formula	case	functional	remark	ΔE$_{removal}$ at the most favorable site found, with any ligands drawn from the surface [eV]
initially bare Si(100), with buckled dimers (p(2×2)), after adsorbing 10.2 I per nm²	removal of one surface atom as SiI2(g), 1.18 nm² cell	r2SCAN+rVV10	not checked against measurements; a rebuilt layer, which a real surface needn't reach; an upper bound	1.24
4H-SiC(000$\bar{1}$)–H (one H per topmost C) after F substitution at 12.2 sites per nm²	removal of one surface atom as SiF4(g), 0.98 nm² surface cell	rev-vdW-DF2//r2SCAN+rVV10	not checked against measurements; a rebuilt layer, which a real surface needn't reach; an upper bound; its electronic state is in doubt; on the hexagonally stacked one of this polytype's two terraces	8.32
diamond(100)-(2×1), with one H on each dimer atom, after adsorbing 7.9 O per nm²	removal of one surface atom as CO2(g), 1.01 nm² cell	rev-vdW-DF2//r2SCAN+rVV10	not checked against measurements; an upper bound	2.33
initially bare CoSi2(111), ending in a Si-Co-Si trilayer, after adsorbing 8.2 Br per nm²	removal of one surface atom as CoBr3(g), 1.10 nm² cell	r2SCAN+rVV10	not checked against measurements; an upper bound	6.59
bare VN(100)	removal of one surface atom as V(g), 0.67 nm² cell	RPBE//r2SCAN+rVV10	not checked against measurements; an upper bound; its electronic state is in doubt	6.79
F adsorbed on clean Au(100), coverage 3.0 nm⁻²	removal of one surface atom as AuF(g), 1.34 nm² surface cell	rev-vdW-DF2//r2SCAN+rVV10	not checked against measurements; an upper bound	3.49
HCl/hexagonal La$_2$O$_3$(0001) at 7.5 HCl nm⁻², from the clean surface	removal of one surface atom as LaCl3(g), 1.20 nm² surface cell	rev-vdW-DF2//r2SCAN+rVV10	not checked against measurements; a rebuilt layer, which a real surface needn't reach; an upper bound	6.49
reconstructed bare β-Si$_3$N$_4$(0001) after substitution of Br for N (4.0 N sites per nm², 3 Br per site)	removal of one surface atom as SiBr4(g), 1.50 nm² surface cell	RPBE//r2SCAN+rVV10	not checked against measurements; a rebuilt layer, which a real surface needn't reach; an upper bound	-0.90
TiO$_2$-terminated (001) surface of tetragonal SrTiO$_3$, bare before adsorbing 14.9 HCl per nm²	removal of one surface atom as H2O(g), 1.21 nm² surface cell	HSE06//r2SCAN+rVV10	not checked against measurements; a rebuilt layer, which a real surface needn't reach; an upper bound	0.61
F adsorbed on clean GaAs(110), coverage 17.7 nm⁻²	removal of one surface atom as GaF3(g), 1.35 nm² surface cell	RPBE//r2SCAN+rVV10	not checked against measurements; a rebuilt layer, which a real surface needn't reach; an upper bound	1.60
AlN(0001) with F at three quarters of a monolayer relative to top Al, after HF adsorption of 2.0 per nm²	removal of one surface atom as AlF3(g), 1.00 nm² surface cell	HSE06//r2SCAN+rVV10	not checked against measurements; a rebuilt layer, which a real surface needn't reach; an upper bound; the polar slab has an unscreened field	4.51
S/NiSi(010) (coverage 14.2 atoms nm⁻², clean starting surface, Pnma cell with b shortest)	removal of one surface atom as SiS(g), 1.13 nm² surface cell	rev-vdW-DF2//r2SCAN+rVV10	not checked against measurements; a rebuilt layer, which a real surface needn't reach; an upper bound; the starting surface has a lower form	3.38
Cu$_2$O(111) (initially clean) + 2.4 HBr(ads) per nm²	removal of one surface atom as CuBr(g), 1.24 nm² surface cell	RPBE//r2SCAN+rVV10	not checked against measurements; a rebuilt layer, which a real surface needn't reach; an upper bound; its electronic state is in doubt	1.65
fluorinated anatase TiO$_2$ (001) surface (4.7 terminal F/nm²) with 4.7 HF/nm² adsorbed	removal of one surface atom as H2O(g), 1.28 nm² surface cell	rev-vdW-DF2//r2SCAN+rVV10	not checked against measurements; a rebuilt layer, which a real surface needn't reach; an upper bound	1.16
GaN(0001), with OH on three in four of the top Ga atoms and H2O on the rest, after replacing 8.6 OH per nm² by Br	removal of one surface atom as GaBr3(g), 1.05 nm² cell	HSE06//r2SCAN+rVV10	not checked against measurements; a rebuilt layer, which a real surface needn't reach; an upper bound; the polar slab has an unscreened field; the starting surface has a lower form	2.19
Br adsorbed on clean Ru(10$\bar{1}$0), coverage 8.7 nm⁻²	removal of one surface atom as RuBr3(g), 0.92 nm² surface cell	rev-vdW-DF2//r2SCAN+rVV10	not checked against measurements; an upper bound; r2SCAN+rVV10's magnetism here may be an artefact	7.54
I adsorbed on clean Ir(100), coverage 6.8 nm⁻²	removal of one surface atom as Ir(g), 1.18 nm² surface cell	RPBE//r2SCAN+rVV10	not checked against measurements; an upper bound	6.61
Si$_{0.5}$Ge$_{0.5}$(100) with 6.5 O atoms per nm² adsorbed onto its 2×1 phase of doubly H-occupied dimers (one H on each atom)	removal of one surface atom as SiO(g), 1.23 nm² surface cell	r2SCAN+rVV10	not checked against measurements; a rebuilt layer, which a real surface needn't reach; an upper bound; one random arrangement of the alloy	5.34
initially bare InP(110), after adsorbing 10.9 H per nm²	removal of one surface atom as InH3(g), 1.47 nm² cell	rev-vdW-DF2//r2SCAN+rVV10	not checked against measurements; a rebuilt layer, which a real surface needn't reach; an upper bound	2.41
HCl/a-InGaZnO$_4$ (coverage 12.0 nm⁻², clean starting surface)	removal of one surface atom as ZnCl2(g), 1.16 nm² surface cell	RPBE//r2SCAN+rVV10	not checked against measurements; a rebuilt layer, which a real surface needn't reach; an upper bound; one patch of a glass that a learned potential made	1.05
Cl adsorbed on clean Ta(110), coverage 9.8 nm⁻²	removal of one surface atom as Ta(g), 0.92 nm² surface cell	rev-vdW-DF2//r2SCAN+rVV10	not checked against measurements; an upper bound	8.93
hydroxylated bixbyite Y2O3(111), with 3.1 bridging OH per nm², after adsorbing 4.1 HCl per nm²	removal of one surface atom as YCl3(g), 1.94 nm² cell	RPBE//r2SCAN+rVV10	not checked against measurements; a rebuilt layer, which a real surface needn't reach; an upper bound	4.45
rearranged form of fluorinated α-Al2O3(1-102), with terminal F and bridging F, after adsorbing 6.6 HF per nm²	removal of one surface atom as H2O(g), 1.22 nm² surface cell	RPBE//r2SCAN+rVV10	not checked against measurements; a rebuilt layer, which a real surface needn't reach; an upper bound	1.43
α-cristobalite SiO$_2$(101), reconstructed and bearing NH$_2$, with 4.9 HF nm⁻² adsorbed	removal of one surface atom as SiF4(g), 1.63 nm² surface cell	rev-vdW-DF2//r2SCAN+rVV10	not checked against measurements; an upper bound; the surface is metastable, as it has a lower form	4.59